{"compound": "cubic iridium (Ir)", "space_group": "Fm-3m, no. 225", "system": "decohesion at a (111) layer of tellurium atoms substituting for iridium, 3.91 Te per nm² or 1 per 4 primitive cells of the plane, neutral cell, cut between atomic planes 2.22 Å apart", "method": "r2SCAN", "energy per unit area to pull the two halves far apart without relaxation [J/m2]": 3.770}
{"compound": "tetragonal molybdenum disilicide (MoSi2)", "space_group": "I4/mmm, no. 139", "system": "decohesion at a (001) layer of copper atoms substituting for molybdenum, C11b structure, 2.44 Cu per nm² or 1 per 4 primitive cells of the plane, neutral cell, cut between atomic planes 1.33 Å apart, with Si outermost on both sides", "method": "r2SCAN", "energy per unit area to pull the two half-crystals rigidly apart by 2.2 Å [J/m2]": 3.905, "energy per unit area to pull the two halves far apart without relaxation [J/m2]": 4.223}
{"compound": "rhombohedral germanium monotelluride (GeTe)", "space_group": "R3m, no. 160", "system": "(0001) cleavage, polar rhombohedral structure, cut between atomic planes 2.24 Å apart, with Ge outermost on one side and Te on the other", "method": "r2SCAN", "energy per unit area to pull the two half-crystals rigidly apart by 0.15 Å [J/m2]": 0.011, "energy per unit area to pull the two half-crystals rigidly apart by 0.3 Å [J/m2]": 0.036, "energy per unit area to pull the two half-crystals rigidly apart by 0.45 Å [J/m2]": 0.069, "energy per unit area to pull the two half-crystals rigidly apart by 0.6 Å [J/m2]": 0.107, "energy per unit area to pull the two half-crystals rigidly apart by 0.66 Å [J/m2]": 0.122, "energy per unit area to pull the two half-crystals rigidly apart by 0.8 Å [J/m2]": 0.159}
{"compound": "Mg", "space_group": "P63/mmc", "system": "cleavage on the (01-12) plane, cut between atomic planes 0.63 Å apart", "method": "r2SCAN", "energy per unit area to pull the two half-crystals rigidly apart by 0.15 Å [J/m2]": 0.028, "energy per unit area to pull the two half-crystals rigidly apart by 0.3 Å [J/m2]": 0.099, "energy per unit area to pull the two half-crystals rigidly apart by 0.45 Å [J/m2]": 0.200, "energy per unit area to pull the two half-crystals rigidly apart by 0.6 Å [J/m2]": 0.318, "energy per unit area to pull the two half-crystals rigidly apart by 0.8 Å [J/m2]": 0.487, "energy per unit area to pull the two half-crystals rigidly apart by 1.05 Å [J/m2]": 0.694}
{"compound": "CoSi2", "space_group": "Fm-3m", "system": "cleavage through a sheet of interstitial H in the (111) plane, fluorite-type structure, 2.05 H per nm² or 1 per 4 primitive cells of the plane, neutral cell, cut between atomic planes 1.53 Å apart, with Si outermost on both sides", "method": "r2SCAN", "remark": "the guest affects this cut only indirectly", "energy per unit area to pull the two halves far apart without relaxation [J/m2]": 3.440}
{"compound": "tetragonal iridium dioxide (IrO2)", "space_group": "P42/mnm, no. 136", "system": "(110) cleavage, rutile-type structure, cut between atomic planes 0.74 Å apart, with O outermost on both sides", "method": "r2SCAN", "remark": "may be of another magnetic state", "energy per unit area to pull the two half-crystals rigidly apart by 1.05 Å [J/m2]": 2.713, "energy per unit area to pull the two half-crystals rigidly apart by 1.4 Å [J/m2]": 3.146, "energy per unit area to pull the two half-crystals rigidly apart by 1.9 Å [J/m2]": 3.451, "energy per unit area to pull the two half-crystals rigidly apart by 2.6 Å [J/m2]": 3.607, "energy per unit area to pull the two half-crystals rigidly apart by 3.6 Å [J/m2]": 3.671, "energy per unit area to pull the two halves far apart without relaxation [J/m2]": 3.692}
{"compound": "cubic copper (Cu)", "space_group": "Fm-3m, no. 225", "system": "decohesion at a (100) layer of palladium atoms substituting for copper, 3.92 Pd per nm² or 1 per 4 primitive cells of the plane, neutral cell, cut between atomic planes 1.79 Å apart", "method": "r2SCAN", "energy per unit area to pull the two half-crystals rigidly apart by 2.2 Å [J/m2]": 3.153, "energy per unit area to pull the two halves far apart without relaxation [J/m2]": 3.475}
{"compound": "orthorhombic zirconium disilicide (ZrSi2)", "space_group": "Cmcm, no. 63", "system": "(101) cleavage, C49 structure, axes c < a < b, a cut that shares one atomic plane's atoms between the two sides, with Si outermost on one side and Zr and Si on the other", "method": "r2SCAN", "remark": "this cut was chosen for its relaxed work, and a flat one may break fewer bonds", "energy per unit area to pull the two half-crystals rigidly apart by 0.15 Å [J/m2]": 0.114, "energy per unit area to pull the two half-crystals rigidly apart by 0.3 Å [J/m2]": 0.388, "energy per unit area to pull the two half-crystals rigidly apart by 0.45 Å [J/m2]": 0.759, "energy per unit area to pull the two half-crystals rigidly apart by 0.56 Å [J/m2]": 1.038, "energy per unit area to pull the two half-crystals rigidly apart by 0.6 Å [J/m2]": 1.140, "energy per unit area to pull the two half-crystals rigidly apart by 0.8 Å [J/m2]": 1.633}
{"compound": "cubic beryllium selenide (BeSe)", "space_group": "F-43m, no. 216", "system": "(110) cleavage, cut between atomic planes 1.83 Å apart, with Be and Se outermost on both sides", "method": "r2SCAN", "energy per unit area to pull the two half-crystals rigidly apart by 1.05 Å [J/m2]": 1.301, "energy per unit area to pull the two half-crystals rigidly apart by 1.4 Å [J/m2]": 1.618, "energy per unit area to pull the two half-crystals rigidly apart by 1.9 Å [J/m2]": 1.876, "energy per unit area to pull the two half-crystals rigidly apart by 2.6 Å [J/m2]": 2.034, "energy per unit area to pull the two half-crystals rigidly apart by 3.6 Å [J/m2]": 2.102, "energy per unit area to pull the two halves far apart without relaxation [J/m2]": 2.122}
{"compound": "cubic rhodium metal (Rh)", "space_group": "Fm-3m, no. 225", "system": "(111) cleavage with V replacing Rh atoms at the fracture plane, 4.0 V per nm² or 1 per 4 primitive cells of the plane, neutral cell, cut between atomic planes 2.19 Å apart", "method": "r2SCAN", "remark": "r2SCAN probably overstates the clean faces' magnetism", "energy per unit area to pull the two halves far apart without relaxation [J/m2]": 4.917}
{"compound": "AlP", "space_group": "F-43m", "system": "cleavage on the (111) plane, cut between atomic planes 2.37 Å apart, with Al outermost on one side and P on the other", "method": "r2SCAN", "remark": "may depend on the slab's thickness", "energy per unit area to pull the two halves far apart without relaxation [J/m2]": 3.715}
{"compound": "KTaO3", "space_group": "Pm-3m", "system": "cleavage on the (100) plane, cubic perovskite structure, cut between atomic planes 2.00 Å apart, with K and O outermost on one side and Ta and O on the other", "method": "r2SCAN", "energy per unit area to pull the two half-crystals rigidly apart by 1.4 Å [J/m2]": 2.969, "energy per unit area to pull the two half-crystals rigidly apart by 1.9 Å [J/m2]": 3.419, "energy per unit area to pull the two half-crystals rigidly apart by 2.6 Å [J/m2]": 3.684, "energy per unit area to pull the two half-crystals rigidly apart by 3.6 Å [J/m2]": 3.807}
{"compound": "trigonal hafnium disulphide (HfS2)", "space_group": "P-3m1, no. 164", "system": "(10-10) cleavage, 1T polytype, cut between atomic planes 1.05 Å apart, with S outermost on both sides", "method": "r2SCAN+rVV10", "energy per unit area to pull the two half-crystals rigidly apart by 0.15 Å [J/m2]": 0.075, "energy per unit area to pull the two half-crystals rigidly apart by 0.3 Å [J/m2]": 0.254, "energy per unit area to pull the two half-crystals rigidly apart by 0.45 Å [J/m2]": 0.483, "energy per unit area to pull the two half-crystals rigidly apart by 0.53 Å [J/m2]": 0.612, "energy per unit area to pull the two half-crystals rigidly apart by 0.6 Å [J/m2]": 0.725, "energy per unit area to pull the two half-crystals rigidly apart by 0.8 Å [J/m2]": 1.033}
{"compound": "cubic lead(II) selenide (PbSe)", "space_group": "Fm-3m, no. 225", "system": "(111) cleavage, cut between atomic planes 1.78 Å apart, with Se outermost on one side and Pb on the other", "method": "r2SCAN", "remark": "may depend on the slab's thickness", "energy per unit area to pull the two halves far apart without relaxation [J/m2]": 2.653}
{"compound": "SrF2", "space_group": "Fm-3m", "system": "cleavage on the (110) plane, fluorite-type structure, cut between atomic planes 2.05 Å apart, with Sr and F outermost on both sides", "method": "r2SCAN", "energy per unit area to pull the two half-crystals rigidly apart by 1.05 Å [J/m2]": 0.848, "energy per unit area to pull the two half-crystals rigidly apart by 1.4 Å [J/m2]": 1.065, "energy per unit area to pull the two half-crystals rigidly apart by 1.9 Å [J/m2]": 1.255, "energy per unit area to pull the two half-crystals rigidly apart by 2.6 Å [J/m2]": 1.384, "energy per unit area to pull the two half-crystals rigidly apart by 3.6 Å [J/m2]": 1.448, "energy per unit area to pull the two halves far apart without relaxation [J/m2]": 1.473}
{"compound": "tetragonal bismuth oxyselenide (Bi2O2Se)", "space_group": "I4/mmm, no. 139", "system": "(001) cleavage, anti-ThCr2Si2-type structure, cut between atomic planes 1.81 Å apart, with Se outermost on one side and Bi on the other", "method": "r2SCAN", "energy per unit area to pull the two half-crystals rigidly apart by 0.15 Å [J/m2]": 0.037, "energy per unit area to pull the two half-crystals rigidly apart by 0.3 Å [J/m2]": 0.141, "energy per unit area to pull the two half-crystals rigidly apart by 0.45 Å [J/m2]": 0.298, "energy per unit area to pull the two half-crystals rigidly apart by 0.6 Å [J/m2]": 0.492, "energy per unit area to pull the two half-crystals rigidly apart by 0.8 Å [J/m2]": 0.780, "energy per unit area to pull the two half-crystals rigidly apart by 0.91 Å [J/m2]": 0.944}
{"compound": "orthorhombic hafnia (HfO2)", "space_group": "Pca21, no. 29", "system": "(100) cleavage, polar orthorhombic structure, axes b < c < a, cut between atomic planes 0.17 Å apart, with O outermost on both sides", "method": "r2SCAN", "energy per unit area to pull the two half-crystals rigidly apart by 0.15 Å [J/m2]": 0.190, "energy per unit area to pull the two half-crystals rigidly apart by 0.3 Å [J/m2]": 0.638, "energy per unit area to pull the two half-crystals rigidly apart by 0.45 Å [J/m2]": 1.201, "energy per unit area to pull the two half-crystals rigidly apart by 0.49 Å [J/m2]": 1.358, "energy per unit area to pull the two half-crystals rigidly apart by 0.6 Å [J/m2]": 1.786, "energy per unit area to pull the two half-crystals rigidly apart by 0.8 Å [J/m2]": 2.509}
{"compound": "orthorhombic nickel trialuminide (NiAl3)", "space_group": "Pnma, no. 62", "system": "(001) cleavage, cementite-type structure, axes c < a < b, cut between atomic planes 1.10 Å apart, with Al outermost on both sides", "method": "r2SCAN", "energy per unit area to pull the two half-crystals rigidly apart by 0.15 Å [J/m2]": 0.100, "energy per unit area to pull the two half-crystals rigidly apart by 0.3 Å [J/m2]": 0.332, "energy per unit area to pull the two half-crystals rigidly apart by 0.45 Å [J/m2]": 0.631, "energy per unit area to pull the two half-crystals rigidly apart by 0.54 Å [J/m2]": 0.822, "energy per unit area to pull the two half-crystals rigidly apart by 0.6 Å [J/m2]": 0.950, "energy per unit area to pull the two half-crystals rigidly apart by 0.8 Å [J/m2]": 1.359}